First-principles data

Crystal  Space group  Case  Functional  Remark  Result
BCl3/Si(100) adsorption system, bare p(2×2) substrate with buckled dimers  -  coverage 0.85 × 10¹⁴ cm⁻², molecular state  RPA+rSE@PBEsol//r2SCAN+rVV10  not checked against measurements; at best metastable, as a reacted form is lower in r2SCAN+rVV10  E_slab+ads − E_slab − E_ads,free -1.13 eV
gaseous B(PH3)⁻  -  anion of: (phosphine)boron  ωB97M-V//ωB97X-D3(BJ)  -  ground state multiplicity M 3
o-ZrO2 (Pca2₁, polar)  -  on a (111) polar-phase template at -2% epitaxial strain, each phase in its own minimum-energy orientation  r2SCAN+rVV10  -  mean Bader charge on Zr atoms 2.69 e; mean Bader charge on O atoms -1.34 e
ordered Hf0.5Zr0.5O2  Pc  Cu_Hf, polar orthorhombic phase, Hf and Zr in alternate (001) planes, charge 0, spin 3/2, about C1 symmetry, nucleus: Zr with 7 O at 2.03 to 2.29 Å, 3.62 Å from the atom with the most spin  hybrid DFT (HSE06)  not checked against measurements; a lower, rearranged state exists; the sign means little, as η is near 1  e²qQ/h (⁹¹Zr) -20.5 MHz; asymmetry parameter η 0.99